First-principles data

Within r²SCAN, V4Os2BeGa (Pm) is found to have a V/N of 12.8 Å^3/atom. CoGaF7 (P-1) was studied in r²SCAN+U, where its V/N equals 11.9 Å^3/atom.